crystal; space group; system; method; work function φ [eV]
CaCu₄Zn₄; -; (101) surface slab, thickness ≈ 11 Å, indices referred to the ordered cell, Mn substituted for the outermost Cu; r2SCAN; 3.86
As₆Ca₃Hf₂Y(0 1 0) surface; C2/m; film 17.8 angstroms in thickness; MS0; 4.50